Sr-substituted polar orthorhombic ZrO2 with Sr on 3.12% of cation sites and 1.56% of the O sites vacant to compensate it, (001)-oriented film at +2% biaxial strain, single Zr31SrO63 special quasirandom structure, lowest unconstrained polarization-switching path found for 32 formula units by HSE06 on r2SCAN+rVV10 geometries (remark: not checked against measurements; the path passes a structure below both polar states; its saddle is one of uniform reversal) → ΔEsw (switching barrier) 9.0 meV per formula unit
Sc-substituted polar orthorhombic Hf0.5Zr0.5O2 with Sc on 6.25% of cation sites and 1.56% of the O sites vacant to compensate it, (001)-oriented film at +2% biaxial strain, single Hf15Zr15Sc2O63 special quasirandom structure, lowest unconstrained polarization-switching path found for 32 formula units by r2SCAN (remark: not checked against measurements; the path passes a structure below both polar states) → ΔEsw (switching barrier) 9.0 meV per formula unit
Mg and Nb co-doped wurtzite GaN (4.17% and 2.08% of cation sites, respectively), zero external stress, single Ga45Mg2NbN48 SQS cell, concerted ferroelectric switching via layered hexagonal geometry by PBEsol (remark: not checked against measurements) → ΔEsw (switching barrier) 409.9 meV per formula unit, energy offset of the reversed-polarization state from the starting state, without dopant migration 0.4 meV per formula unit, Psp (half the switching charge along c) 132.1 μC/cm2
Gd–Sc co-doped polar o-phase Hf0.5Zr0.5O2 (Pca2_1) with Gd on 3.12% and Sc on 3.12% of cation sites, compensated by vacancies on 1.56% of O sites, unstressed, a single quasi-random Hf15Zr15GdScO63 supercell, uniform P reversal in which polar and spacer layers trade places by PBEsol (remark: not checked against measurements; the band's highest image may be no saddle; another path to the same state is lower) → ΔEsw (switching barrier) 96.6 meV per formula unit
polar orthorhombic (Pca21) HfO2 with Ga on 12.5% of the cation sites and Nb on 12.5% of the cation sites, stress-free, one quasi-random Hf24Ga4Nb4O64 cell, uniform polarization reversal with the polar and spacer layers swapping roles by LDA (remark: not checked against measurements) → ΔEsw (switching barrier) 66.6 meV per formula unit, energy offset of the reversed-polarization state from the starting state, without dopant migration 12.7 meV per formula unit, Psp (half the switching charge along c) 49.3 μC/cm2
Y–Si co-doped polar o-phase HfO2 (Pca2_1) with Y on 6.25% and Si on 3.12% of cation sites, compensated by vacancies on 1.56% of O sites, zero stress, single Hf29Y2SiO63 SQS, lowest-energy unconstrained switching path found, 32 f.u. reversed by r2SCAN+rVV10 (remark: not checked against measurements; the saddle is unconfirmed) → ΔEsw (switching barrier) 32.8 meV per formula unit
wurtzite AlN with Ca on 12.5% of the cation sites and Ti on 12.5% of the cation sites, stress-free, one quasi-random Al36Ca6Ti6N48 cell, uniform polarization reversal through the layered hexagonal structure by HSE06 on r2SCAN+rVV10 geometries (remark: not checked against measurements) → ΔEsw (switching barrier) 168.5 meV per formula unit
wurtzite Ga0.75Sc0.25N with Y on 8.33% of the cation sites, stress-free, one quasi-random Ga32Sc12Y4N48 cell, uniform polarization reversal through the layered hexagonal structure by LDA (remark: not checked against measurements) → ΔEsw (switching barrier) 201.2 meV per formula unit, energy offset of the reversed-polarization state from the starting state, without dopant migration 9.0 meV per formula unit
polar orthorhombic (Pca21) HfO2, (011) film, -2% biaxial strain, lowest-barrier unconstrained switching path found, 32 f.u. by LDA (remark: not checked against measurements; the path passes a structure below both polar states) → ΔEsw (switching barrier) 24.6 meV per formula unit
wurtzite GaN with B on 16.7% of the cation sites, (0001) film at 0% biaxial strain, one quasi-random Ga40B8N48 cell, uniform polarization reversal through the layered hexagonal structure by PBEsol (remark: not checked against measurements) → ΔEsw (switching barrier) 410.0 meV per formula unit, energy offset of the reversed-polarization state from the starting state, without dopant migration 3.1 meV per formula unit
wurtzite GaN with Sc on 41.7% of the cation sites, (0001) film at 0% biaxial strain, one quasi-random Ga28Sc20N48 cell, uniform polarization reversal through the layered hexagonal structure by r2SCAN+rVV10 (remark: not checked against measurements) → ΔEsw (switching barrier) 257.7 meV per formula unit, energy offset of the reversed-polarization state from the starting state, without dopant migration -1.6 meV per formula unit
Lu-doped wurtzite AlN with Lu on 41.7% of cation sites, zero stress, single Al28Lu20N48 SQS, lowest-energy unconstrained switching path found, 48 f.u. reversed by LDA (remark: not checked against measurements) → ΔEsw (switching barrier) 51.2 meV per formula unit
Sc-doped wurtzite GaN with Sc on 8.33% of cation sites, Ga44Sc4N48 SQS (one configuration), (0001) film strained biaxially by 0%, homogeneous +P to -P or reverse switching through the layered hexagonal structure by HSE06 on r2SCAN+rVV10 geometries (remark: not checked against measurements) → ΔEsw (switching barrier) 515.0 meV per formula unit
polar orthorhombic (Pca21) ZrO2 with Y on 6.25% of the cation sites and compensating vacancies on 1.56% of the O sites, (001) film at +1% biaxial strain, one quasi-random Zr30Y2O63 cell, uniform polarization reversal with oxygen crossing the cation planes, through Pbcm by LDA (remark: not checked against measurements) → ΔEsw (switching barrier) 134.2 meV per formula unit, energy offset of the reversed-polarization state from the starting state, without dopant migration 2.4 meV per formula unit, Psp (half the switching charge along c) 66.7 μC/cm2
polar orthorhombic (Pca21) Hf0.5Zr0.5O2 with Ti on 6.25% of the cation sites, stress-free, one quasi-random Hf15Zr15Ti2O64 cell, uniform polarization reversal through the tetragonal structure by PBEsol (remark: not checked against measurements) → ΔEsw (switching barrier) 54.8 meV per formula unit, energy offset of the reversed-polarization state from the starting state, without dopant migration 2.1 meV per formula unit, Psp (half the switching charge along c) 54.4 μC/cm2
wurtzite AlN doped with La (8.33% of all cation sites), with the dopants filling adjacent c-planes in sequence, σ = 0, Al44La4N48 cell, lowest unconstrained +P → −P path found for 48 f.u. by r2SCAN (remark: not checked against measurements) → ΔEsw (switching barrier) 67.0 meV per formula unit
polar orthorhombic (Pca21) ZrO2 with Ge on 12.5% of the cation sites, with the dopants clustered on neighbouring sites, stress-free, Zr28Ge4O64 cell, lowest unconstrained path found for polarization reversal in 32 formula units by PBEsol (remark: not checked against measurements) → ΔEsw (switching barrier) 7.7 meV per formula unit
Lu-doped wurtzite GaN with Lu on 16.7% of cation sites, (0001)-oriented film at -2% biaxial strain, single Ga40Lu8N48 special quasirandom structure, lowest unconstrained polarization-switching path found for 48 formula units by PBEsol (remark: not checked against measurements) → ΔEsw (switching barrier) 99.4 meV per formula unit
HfO2:Si (Pca2₁, Si on 6.25% of cation sites), (001)-oriented film at -2% epitaxial strain, biaxial, one Hf30Si2O64 special quasirandom structure, uniform switching through the t-phase by PBEsol (remark: not checked against measurements; the tetragonal structure is distorted) → ΔEsw (switching barrier) 57.7 meV per formula unit, energy offset of the reversed-polarization state from the starting state, without dopant migration 10.2 meV per formula unit, Psp (half the switching charge along c) 52.7 μC/cm2
ZrO2:(Gd,Ta) in the polar Pca2₁ phase, on 3.12% and 3.12% of cation sites respectively, cell relaxed to zero stress, single Zr30GdTaO64 SQS, all units switched together through Pbcm, oxygen penetrating the cation planes by LDA (remark: not checked against measurements) → ΔEsw (switching barrier) 130.1 meV per formula unit, energy offset of the reversed-polarization state from the starting state, without dopant migration 0.0 meV per formula unit, Psp (half the switching charge along c) 66.2 μC/cm2
polar orthorhombic (Pca21) HfO2 with Sn on 6.25% of the cation sites, stress-free, one quasi-random Hf30Sn2O64 cell, uniform polarization reversal through the tetragonal structure by r2SCAN (remark: not checked against measurements) → ΔEsw (switching barrier) 83.5 meV per formula unit, energy offset of the reversed-polarization state from the starting state, without dopant migration 0.7 meV per formula unit, Psp (half the switching charge along c) 50.3 μC/cm2
Al0.75Sc0.25N (wurtzite), Ge content 12.5% of cation sites, compensating cation vacancies 4.17% of cation sites, zero external stress, single Al28Sc12Ge6N48 SQS cell, concerted ferroelectric switching via layered hexagonal geometry by PBEsol (remark: not checked against measurements) → ΔEsw (switching barrier) 118.5 meV per formula unit, energy offset of the reversed-polarization state from the starting state, without dopant migration 7.6 meV per formula unit, Psp (half the switching charge along c) 111.9 μC/cm2
polar orthorhombic (Pca21) HfO2 with Sr on 3.12% of the cation sites and compensating vacancies on 1.56% of the O sites, (001) film at -1% biaxial strain, one quasi-random Hf31SrO63 cell, lowest unconstrained path found for polarization reversal in 32 formula units by PBEsol (remark: not checked against measurements; the path passes a structure below both polar states) → ΔEsw (switching barrier) 31.5 meV per formula unit
wurtzite polymorph of Al0.83Sc0.17N with 2.08 vacancies per 100 cation sites charge-balanced by 2.08 vacancies per 100 N sites, zero external stress, single Al39Sc8N47 SQS cell, concerted ferroelectric switching via layered hexagonal geometry by PBEsol (remark: not checked against measurements) → ΔEsw (switching barrier) 87.3 meV per formula unit, energy offset of the reversed-polarization state from the starting state, without dopant migration 2.0 meV per formula unit